formula	system	theory	remark	result
atomic C adsorbed on Si-terminated TaSi2(10-12) precovered with 5.9 O per nm²	1.53 nm² cell	rev-vdW-DF2	the surface itself rearranges	d(C_ads–Si_surf), shortest 1.82 Å; d(C_ads–Ta_surf), shortest 2.34 Å
CH2 adsorbate on the CoSi(100) slab with mixed Co–Si termination and a pre-existing adlayer of 6.8 CH3 units per nm²	1.17 nm² cell	rev-vdW-DF2	the layer rearranges into a higher form than its reference, and a lower one may exist	d(C_ads–Si_surf), shortest 1.84 Å; d(C_ads–Co_surf), shortest 1.96 Å; C–H bond distance in the adsorbate 1.10 Å
CH3CNHCH3 on Co/Si-terminated CoSi2(110)	-	rev-vdW-DF2	-	d(C_ads–Si_surf), shortest 1.91 Å; d(C_ads–Co_surf), shortest 2.02 Å; d(N_ads–Co_surf), shortest 2.02 Å; internal C-C bond length of the adsorbate 1.50 Å; longest intra-adsorbate C-N bond length 1.47 Å
CHCHCHCHCCHCH adsorbed on Ni/Si-terminated NiSi(010) (axes b < a < c)	-	rev-vdW-DF2	-	d(C_ads–Si_surf), shortest 1.87 Å; longest carbon-carbon bond length in the adsorbate 1.49 Å
cyclo[CH(SiH3)CHCHCHCH] adsorbed on Si-terminated ZrSi2(021) (axes c < a < b)	-	rev-vdW-DF2	-	d(C_ads–Si_surf), shortest 1.99 Å; Si–H bond distance in the adsorbate 1.49 Å; Si–C bond distance in the adsorbate 1.90 Å; longest carbon-carbon bond length in the adsorbate 1.56 Å
CH2CCHCCH/ScSi(010) (Sc/Si-terminated, axis convention c < a < b)	-	rev-vdW-DF2	-	d(C_ads–Si_surf), shortest 1.96 Å; d(C_ads–Sc_surf), shortest 2.35 Å; C–H bond distance in the adsorbate 1.10 Å; longest carbon-carbon bond length in the adsorbate 1.44 Å
CH3 adsorbed on Si-terminated NiSi2(111) precovered with 7.8 CO per nm²	1.15 nm² cell	rev-vdW-DF2	the surface itself rearranges; the layer rearranges into a lower form than its reference; the layer has a lower arrangement that the search missed; the layer is metastable	d(C_ads–Si_surf), shortest 1.90 Å; C–H bond distance in the adsorbate 1.10 Å